Computed values

the reaction SiCl3* → SiCl2* + Cl* on Mo(110) was studied in rev-vdW-DF2 (remark: this method missed its lab check; the saddle is mainly another motion than the bond's breaking), where its transition-state energy relative to the adsorbed reactant equals 0.01 eV. Within rev-vdW-DF2, the elementary step cyclo[C(CH2)CHCHCHCH]* → cyclo[C(CH)CHCHCHCH]* + H* on the Ru(0001) surface (remark: this method missed its lab check) is found to have a transition-state energy relative to the adsorbed reactant of 0.71 eV and an E_a,app (from the gas-phase reactant) of -3.10 eV. CHCCCH2CHC* → CHCCCHCHC* + H* on Rh(211) was studied in optB88-vdW//rev-vdW-DF2 (remark: the same calculation in rev-vdW-DF2 missed its lab check), where its transition-state energy relative to the adsorbed reactant equals 1.08 eV.